Simulation summary

According to DFT-HSE06, Pt(Nb) in delta′-niobium nitride (1/18 substitution) has a DOS within ~0.4 eV of EF of 0.129 states/eV per atom. At the DFT (LDA) level, Si(i)× in orthorhombic zirconium nickel silicide (Zr3Ni4Si4) in Immm (33-site supercell) shows a DOS within ~0.4 eV of EF of 0.446 states/eV per atom. According to r2SCAN+D3(BJ)-ATM, CaMg8Pd4 in C2/m has a DOS within ~0.4 eV of EF of 0.408 states/eV per atom. According to DFT-r2SCAN, Au(Al) (next to 8 Al and 4 Ti) in HfGa2-type Al2Ti (1/16 substitution) has a DOS within ~0.4 eV of EF of 0.429 states/eV per atom.